DFT results

Crystal, Symmetry, System, Theory, Remark, ν_res for phonon scattering [THz]
Si, -, "substitutional Gd dopant, relaxed off-site Gd configuration, +1 charge state", r2SCAN + T-matrix, not checked against measurements, 1.3
4H-SiC, "P63mc, #186", "Sb atom occupying a C lattice site, 4H structure, h site of the C sublattice, charge-neutral, 1 unpaired spin", PBEsol (partly with r2SCAN force constants) + T-matrix, "not checked against measurements; leaves out scattering by the defect's spin or reorientation; from a small supercell, whose images affect the defect strongly; sensitive to a small gap between the defect's levels", 2.2